DFT results

| compound | symmetry | functional | r2SCAN electronic dielectric constant |
|---|---|---|---|
| rhombohedral Ca₃Mg₂Sb₂Te₂ | #166 | DFT (r2SCAN) | 7.23 |
| Rb2NiF6 | Fm-3m | DFT (r2SCAN) | 2.24 |
| tetragonal Na₅BrCl₄ | #139 | DFT (r2SCAN) | 2.47 |
| hexagonal CsLi₃F₄ | #190 | DFT (r2SCAN) | 1.95 |